DFT results

| Formula | Space group | Case | Theory | Remark | Electron affinity [eV] | experiment |
|---|---|---|---|---|---|---|
| (11-20) K<sub>2</sub>PtC<sub>2</sub> surface | #164 | film thickness 7.8 Å | DFT (r2SCAN) | - | 2.17 | - |
| (001) Sr<sub>2</sub>PdO<sub>3</sub> surface | #71 | film thickness 19.1 Å | DFT (r2SCAN) | - | 2.37 | - |
| (10-10) CdZn<sub>2</sub>Se<sub>3</sub> surface | #186 | film thickness 10.6 Å | DFT (PBEsol) | - | 4.24 | - |
| (10-10) NiAs-type MgTe surface | #194 | film thickness 10.9 Å | DFT (r2SCAN) | - | 4.06 | - |
| (010) HgZn<sub>3</sub>S<sub>4</sub> surface | #8 | film thickness 3.9 Å | DFT (PBE) | - | 3.69 | - |
| alpha-PbO2-type SnO2 | Pbcn | (001) surface, 7.9 Å film | DFT (r2SCAN) | - | 6.63 | SnO2 (P42/mnm): electron affinity 4.5 eV |
| MnBi2Te4 | R-3m | sheet, 2 layers | hybrid DFT (HSE06) | - | 3.88 | - |
| (11-20) KYS<sub>2</sub> surface | #166 | film thickness 6.1 Å | HSE06@PBE | - | 1.91 | - |
| (110) InN surface | #216 | film thickness 7.1 Å | r²SCAN+D3(BJ) | - | 4.62 | InN (P63mc): electron affinity 5.8 eV (approximate value) |
| (001) orthorhombic SrH<sub>2</sub> surface | - | film thickness 10.8 Å | RPBE | - | 1.25 | - |
| (010) monoclinic Li<sub>2</sub>ZrO<sub>3</sub> surface | - | film thickness 9.1 Å | HSE06@PBE | - | 1.77 | - |
| (110) Pb<sub>4</sub>SSe<sub>3</sub> surface | #123 | film thickness 9.1 Å | DFT (PBE) | - | 3.57 | - |
| (11-20) HfSiC<sub>2</sub> surface | #160 | film thickness 9.9 Å | DFT (PBE) | - | 2.93 | - |
| BiI<sub>3</sub> | - | sheet | DFT (PBE) | - | 4.02 | - |
| thortveitite-type Mg2As2O7 | C2/m | (110) surface, 10.2 Å film | HSE06@PBE | - | 3.61 | - |
| (001) cubic CsO<sub>4</sub>Cl surface | #216 | film thickness 4.0 Å | PBE0@PBE | - | 0.73 | - |
| BiSbTe<sub>3</sub> | #160 | sheet, 2 ML | DFT (r2SCAN) | doubtful | 4.23 | - |
| In<sub>2</sub>SeS | #160 | sheet, 4 ML | PBE+D3 | doubtful | 5.24 | - |
| (11-20) In<sub>3</sub>Al<sub>2</sub>P<sub>2</sub>As<sub>3</sub> surface | #160 | film thickness 6.2 Å | hybrid DFT (HSE06) | - | 4.48 | - |
| (11-20) AgGaSbCl surface | #160 | film thickness 8.7 Å | DFT (LDA) | - | 3.85 | - |
| (11-20) NaBiSSe surface | #160 | film thickness 8.2 Å | AM05 | - | 2.94 | - |
| (11-20) Cd<sub>3</sub>Se<sub>2</sub>Te surface | #156 | film thickness 8.8 Å | DFT (PBEsol) | - | 4.23 | - |
| (010) In<sub>2</sub>BrI surface | #38 | film thickness 4.6 Å | DFT (PBEsol) | - | 3.45 | - |
| Sc2TiSiO7 | Cm | (010) surface, 4.3 Å film | DFT (PBE) | - | 2.08 | - |
| (11-20) SiC<sub>3</sub> surface | #160 | film thickness 4.2 Å | DFT (PBEsol) | - | 4.20 | - |
| Al3PN2 | Cmc21 | (110) surface, 15.1 Å film | DFT (PBE) | - | 3.30 | - |
| (11-20) Al<sub>2</sub>NP surface | #156 | film thickness 3.5 Å | rSCAN | - | 3.08 | - |
| rock-salt SnTe | Fm-3m | (001) surface, 19.2 Å film | HSEsol | doubtful: the step to a band edge, which was taken from another method's bands, may not hold here | 3.76 | SnTe (cubic, Fm-3m): electron affinity 4.5 eV (298 K) |
| (110) GaP surface | - | film thickness 13.5 Å | HSE06@PBE | - | 4.15 | electron affinity 3.45 eV (single crystal, (110) face, cleaved surface, approximate preliminary value, photoemission) |
| B2CS | R3m | (11-20) surface, 8.7 Å film | DFT (PBEsol) | - | 4.21 | - |
| SnGe | P63mc | (10-10) surface, 3.7 Å film, hydrogen-capped | DFT (r2SCAN) | - | 3.35 | - |
| (11-20) Li<sub>2</sub>TaNbO<sub>6</sub> surface | #148 | film thickness 7.7 Å | DFT (PBEsol) | - | 4.18 | - |